CNTi2 (P4/mmm) was studied in r2SCAN, where its reflectance (λ = 450 nm) equals 36 %, its reflectance (λ = 550 nm) equals 31 %, its reflectance (λ = 633 nm) equals 31 % and its reflectance (λ = 650 nm) equals 32 %. AuCa4Rh (C2/c) was studied in r2SCAN, where its reflectance (λ = 450 nm) equals 49 %, its reflectance (λ = 550 nm) equals 57 %, its reflectance (λ = 633 nm) equals 60 % and its reflectance (λ = 650 nm) equals 60 %.